Calculated properties

Ba4CuO6Zn (C2/m, #12) by PET-OMat-S (machine-learned potential) → incompressibility 75 GPa
IO6ScSn (P312, #149) by HISS → incompressibility 100 GPa